DFT results

| crystal | system | functional | remark | result |
|---|---|---|---|---|
| a shorted capacitor of polar (Pca21) Hf0.5Zr0.5O2 (111) between Pt(111) electrodes | 6 cation planes thick, ordered alloy, fcc Pt strained to fit the film, abrupt single-domain model, polarization counted from cubic fluorite, with 1 O removed for each outermost cation at its top interface, polarized away from the top interface, at the interface that the polarization points away from | r²SCAN+rVV10 | not checked against measurements | interface distance d from the film's terminal cations to the electrode's first atomic layer 2.30 Å; buckling Δz of the first electrode plane 0.43 Å; areal Bader charge density of the nearer half of the electrode -6.99 e/nm² |
| a shorted capacitor of polar (Pca21) ZrO2 (001) between W(110) electrodes | 8 cation planes thick, bcc W strained to fit the film, abrupt single-domain model, polarization counted from cubic fluorite, with 1 O added for each outermost cation at its top interface, polarized away from the top interface, at the interface that the polarization points toward | r²SCAN+rVV10 | not checked against measurements | interface distance d from the film's terminal cations to the electrode's first atomic layer 2.57 Å; buckling Δz of the first electrode plane 0.35 Å; areal Bader charge density of the nearer half of the electrode 0.08 e/nm²; average net charge on the film's outermost oxygen atoms from Bader analysis -1.26 e; maximum height of the film's O atoms above its outermost cation plane 0.95 Å |
| a shorted capacitor of tetragonal (P4mm) BaTiO3 (001) between Pt(001) electrodes | 17 cation planes thick, ending in BaO, at -3% biaxial strain, fcc Pt strained to fit the film, abrupt single-domain model, at the interface that the polarization points away from | r²SCAN+rVV10 | not checked against measurements | interface distance d from the film's terminal cations to the electrode's first atomic layer 2.78 Å; buckling Δz of the first electrode plane 0.43 Å; areal Bader charge density of the nearer half of the electrode 0.24 e/nm²; average net charge on the film's outermost oxygen atoms from Bader analysis -1.15 e; maximum height of the film's O atoms above its outermost cation plane 0.52 Å |
| a shorted capacitor of wurtzite Al0.67Sc0.33N (0001) between Pt(111) electrodes | 8 cation planes thick, ordered alloy with zigzag chains of the rarer cation, fcc Pt strained to fit the film, abrupt single-domain model, with Ti in place of the metal of the electrode's first plane at its top interface, polarized away from the top interface, at the interface that the polarization points away from | r²SCAN+rVV10 | not checked against measurements; an electrode reconstructed | interface distance d from the film's terminal cations to the electrode's first atomic layer 2.42 Å; buckling Δz of the first electrode plane 0.08 Å; areal Bader charge density of the nearer half of the electrode 6.55 e/nm²; average net charge on the film's outermost nitrogen atoms from Bader analysis -2.19 e; maximum height of the film's N atoms above its outermost cation plane 0.86 Å |
| a shorted capacitor of polar (Pca21) ZrO2 (001) between Mo(110) electrodes | 8 cation planes thick, bcc Mo strained to fit the film, abrupt single-domain model, polarization counted from cubic fluorite, with 1/2 O removed for each outermost cation at its top interface, polarized away from the top interface, at the interface that the polarization points away from | r²SCAN+rVV10 | not checked against measurements | interface distance d from the film's terminal cations to the electrode's first atomic layer 2.72 Å; buckling Δz of the first electrode plane 0.28 Å; areal Bader charge density of the nearer half of the electrode -0.35 e/nm²; average net charge on the film's outermost oxygen atoms from Bader analysis -1.26 e; maximum height of the film's O atoms above its outermost cation plane 1.32 Å |
| a shorted capacitor of wurtzite Al0.67Sc0.33N (0001) between Mo(110) electrodes | 8 cation planes thick, ordered alloy with zigzag chains of the rarer cation, bcc Mo strained to fit the film, abrupt single-domain model, with 1/3 N removed for each outermost cation at its top interface, polarized away from the top interface, at the interface that the polarization points toward | r²SCAN+rVV10 | not checked against measurements | interface distance d from the film's terminal cations to the electrode's first atomic layer 2.59 Å; buckling Δz of the first electrode plane 0.42 Å; areal Bader charge density of the nearer half of the electrode -3.25 e/nm²; average net charge on the film's outermost nitrogen atoms from Bader analysis -2.21 e; maximum height of the film's N atoms above its outermost cation plane -0.34 Å |
| wurtzite ZnO(0001) capacitor with short-circuited Ta(110) electrodes | 8 cation planes thick, bcc Ta strained to fit the film, single domain, at the interface that the polarization points away from | r²SCAN+rVV10 | not checked against measurements; an electrode reconstructed; an interface reacted | interface distance d from the film's terminal cations to the electrode's first atomic layer 2.44 Å; buckling Δz of the first electrode plane 0.31 Å; areal Bader charge density of the nearer half of the electrode 13.54 e/nm²; average net charge on the film's outermost oxygen atoms from Bader analysis -1.31 e; maximum height of the film's O atoms above its outermost cation plane 2.77 Å |
| a shorted capacitor of tetragonal (P4mm) PbZr0.5Ti0.5O3 (001) between Ni(001) electrodes | 17 cation planes thick, ending in PbO, ordered alloy, fcc Ni strained to fit the film, single domain, at the interface that the polarization points away from | r²SCAN+rVV10 | not checked against measurements; an interface reacted | interface distance d from the film's terminal cations to the electrode's first atomic layer 2.42 Å; buckling Δz of the first electrode plane 0.23 Å; areal Bader charge density of the nearer half of the electrode 2.88 e/nm²; mean magnetic moment in the electrode's first plane 0.74 μB; average net charge on the film's outermost oxygen atoms from Bader analysis -1.17 e; maximum height of the film's O atoms above its outermost cation plane 1.44 Å |
| (111)-oriented polar orthorhombic HfO$_{2}$ (space group Pca2_1) between short-circuited (0001)-oriented ruthenium electrodes | 6 cation planes thick, hcp Ru strained to fit the film, abrupt single-domain model, polarization counted from cubic fluorite, with 1/2 H added for each outermost cation at its top interface, polarized toward the top interface, at the interface that the polarization points toward | r²SCAN+rVV10 | not checked against measurements | interface distance d from the film's terminal cations to the electrode's first atomic layer 2.91 Å; buckling Δz of the first electrode plane 0.13 Å; areal Bader charge density of the nearer half of the electrode 0.66 e/nm²; average net charge on the film's outermost hydrogen atoms from Bader analysis -0.40 e; average net charge on the film's outermost oxygen atoms from Bader analysis -1.27 e; maximum height of the film's H atoms above its outermost cation plane 1.35 Å |
| Cr(001)/P4mm-BaTiO$_{3}$(001)/Cr(001) junction in short circuit | 16 cation planes thick, ending in TiO2 below and BaO above, bcc Cr strained to fit the film, abrupt single-domain model, polarized away from the top interface, at the interface that the polarization points away from | r²SCAN+rVV10 | not checked against measurements | interface distance d from the film's terminal cations to the electrode's first atomic layer 2.56 Å; buckling Δz of the first electrode plane 0.40 Å; areal Bader charge density of the nearer half of the electrode 2.01 e/nm²; average net charge on the film's outermost oxygen atoms from Bader analysis -1.25 e; maximum height of the film's O atoms above its outermost cation plane 0.61 Å |
| short-circuited oxide capacitor of tetragonal PbTiO$_{3}$ (001) (P4mm) on SrRuO$_{3}$(001) and under SrVO$_{3}$(001), both electrodes with SrO termination | 17 cation planes thick, ending in TiO2, cubic perovskite SrRuO3 and cubic perovskite SrVO3 strained to fit the film, abrupt single-domain model, polarized away from the top interface, at the interface that the polarization points away from | r²SCAN+rVV10 | not checked against measurements | interface distance d from the film's terminal cations to the electrode's first atomic layer 2.11 Å; buckling Δz of the first electrode plane 0.24 Å; areal Bader charge density of the nearer half of the electrode 2.74 e/nm²; average net charge on the film's outermost oxygen atoms from Bader analysis -1.29 e; maximum height of the film's O atoms above its outermost cation plane 0.27 Å |
| (111)-oriented polar orthorhombic Hf$_{0.5}$Zr$_{0.5}$O$_{2}$ (space group Pca2_1) between short-circuited (0001)-oriented ruthenium electrodes | 6 cation planes thick, ordered alloy, hcp Ru strained to fit the film, abrupt single-domain model, polarization counted from cubic fluorite, with Hf in place of all the outermost cations at its top interface, polarized away from the top interface, at the interface that the polarization points toward | r²SCAN+rVV10 | not checked against measurements | interface distance d from the film's terminal cations to the electrode's first atomic layer 2.80 Å; buckling Δz of the first electrode plane 0.16 Å; areal Bader charge density of the nearer half of the electrode -0.77 e/nm²; average net charge on the film's outermost oxygen atoms from Bader analysis -1.27 e; maximum height of the film's O atoms above its outermost cation plane 0.79 Å |
| monoclinic P21/c ZrO$_{2}$ (001) sandwiched between N-terminated TiN(111) electrodes under short-circuit conditions | 8 cation planes thick, clamped to the polar phase's lattice, twofold axis a along the polar phase's long axis, rock-salt TiN strained to fit the film, abrupt single-domain model, at the narrower of its two interfaces | r²SCAN+rVV10 | not checked against measurements; the film didn't stay uniform, so its phase and any polarization are only the starting ones; an electrode reconstructed; the film reconstructed here | interface distance d from the film's terminal cations to the electrode's first atomic layer 2.54 Å; buckling Δz of the first electrode plane 0.34 Å; areal Bader charge density of the nearer half of the electrode -0.43 e/nm²; average net charge on the film's outermost oxygen atoms from Bader analysis -1.27 e; maximum height of the film's O atoms above its outermost cation plane 1.11 Å |
| V(001)/P4mm-PbZr$_{0.5}$Ti$_{0.5}$O$_{3}$(001)/V(001) junction in short circuit | 17 cation planes thick, ending in PbO, ordered alloy, bcc V strained to fit the film, single domain, at the interface that the polarization points toward | r²SCAN+rVV10 | not checked against measurements; the electrode is strained by up to 5.3%; an interface reacted | interface distance d from the film's terminal cations to the electrode's first atomic layer 2.38 Å; buckling Δz of the first electrode plane 0.70 Å; areal Bader charge density of the nearer half of the electrode 2.07 e/nm²; average net charge on the film's outermost oxygen atoms from Bader analysis -1.25 e; maximum height of the film's O atoms above its outermost cation plane -0.03 Å |
| a shorted capacitor of wurtzite Zn0.67Mg0.33O (0001) between N-ended VN(111) electrodes | 8 cation planes thick, ordered alloy with zigzag chains of the rarer cation, rock-salt VN strained to fit the film, abrupt single-domain model, at the interface that the polarization points away from | r²SCAN+rVV10 | not checked against measurements; an electrode reconstructed | interface distance d from the film's terminal cations to the electrode's first atomic layer 3.15 Å; buckling Δz of the first electrode plane 0.43 Å; areal Bader charge density of the nearer half of the electrode 2.72 e/nm²; average net charge on the film's outermost oxygen atoms from Bader analysis -1.35 e; maximum height of the film's O atoms above its outermost cation plane 0.75 Å |